Within HSE06, Nb on Ge's site in rutile GeO2 (space group P42/mnm) (with the pure elements as reservoirs) (remark: a hybrid suits this metal reservoir poorly; not checked against measurements) is found to have a formation energy with the Fermi level at midgap of -3.12 eV, a thermodynamically stable charge state at EF = E_VBM + Eg/2 of 1 e, an energy of formation for net charge +1 with the electron chemical potential at the VBM of -5.00 eV and an energy of formation for net charge 0 with the electron chemical potential at the VBM of -2.12 eV.

Within HSE06, interstitial Pd in tetragonal BaTiO3 (space group P4mm) (with the pure elements as reservoirs) (remark: the perfect host is probably unstable at 0 K; a lower state may be missing; a hybrid suits this metal reservoir poorly; not checked against measurements) is found to have a formation energy with the Fermi level at midgap of 2.57 eV, a thermodynamically stable charge state at EF = E_VBM + Eg/2 of 2 e, an energy of formation for net charge +3 with the electron chemical potential at the VBM of -0.89 eV, an energy of formation for net charge +2 with the electron chemical potential at the VBM of -0.78 eV, an energy of formation for net charge +1 with the electron chemical potential at the VBM of 2.15 eV and an energy of formation for net charge 0 with the electron chemical potential at the VBM of 5.37 eV.

Within HSE06, a silicon-for-oxygen substitution in cubic Sc₂O₃ (with the pure elements as reservoirs) (remark: not checked against measurements) is found to have a formation energy with the Fermi level at midgap of 6.09 eV, a thermodynamically stable charge state at EF = E_VBM + Eg/2 of 4 e, an energy of formation for net charge +4 with the electron chemical potential at the VBM of -5.34 eV, an energy of formation for net charge +3 with the electron chemical potential at the VBM of -1.59 eV, an energy of formation for net charge 0 with the electron chemical potential at the VBM of 9.96 eV and an energy of formation for net charge -1 with the electron chemical potential at the VBM of 14.84 eV.

Within r2SCAN with HSE06 band edges, a cerium-for-hafnium substitution in ordered Hf₀.₅Zr₀.₅O₂ (space group P1̄) (an ordered alloy, with the pure elements as reservoirs) (remark: not checked against measurements) is found to have a formation energy with the Fermi level at midgap of 1.12 eV and a thermodynamically stable charge state at EF = E_VBM + Eg/2 of 0.00 e.

Within rev-vdW-DF2 with HSE06 band edges, Sn on Mg's site in MgZn3Se4 (space group P-43m) (an ordered alloy, with the pure elements as reservoirs) (remark: not checked against measurements) is found to have a formation energy with the Fermi level at midgap of 2.74 eV and a thermodynamically stable charge state at EF = E_VBM + Eg/2 of 1 e.

A platinum-for-carbon substitution in Si₂CN₄ (space group Aea2) (with the pure elements as reservoirs) was studied in r2SCAN with HSE06 band edges (remark: not converged with the cell's size; not checked against measurements), where its formation energy with the Fermi level at midgap equals 4.68 eV and its thermodynamically stable charge state at EF = E_VBM + Eg/2 equals 0.00 e.

Li on As's site in As2Se3 (space group C2/m) (on the 4i site with 6 Se neighbours at a mean 2.68 Å, with the pure elements as reservoirs) was studied in r2SCAN+rVV10 with HSE06 band edges (remark: not checked against measurements), where its formation energy with the Fermi level at midgap equals -1.78 eV and its thermodynamically stable charge state at EF = E_VBM + Eg/2 equals -2 e.

An argon interstitial in luzonite-type Ga₀.₇₅Al₀.₂₅As (an ordered alloy, with the pure elements as reservoirs) was studied in HSE06 (remark: a lower state may be missing; not checked against measurements), where its formation energy with the Fermi level at midgap equals 4.81 eV, its thermodynamically stable charge state at EF = E_VBM + Eg/2 equals 0.00 e and its energy of formation for net charge 0 with the electron chemical potential at the VBM equals 4.81 eV.